{"compound": "Ca₂NiPdZn", "space_group": "No. 44", "method": "r2SCAN", "highest phonon energy [meV]": 29}
{"compound": "B₂KO₆Sb", "space_group": "No. 9", "method": "r2SCAN", "energy above hull [meV/atom]": 0.0, "cohesive energy [eV/atom]": 5.50, "density [g/cm³]": 3.75, "formation energy with spin-orbit coupling [eV/atom]": -2.210}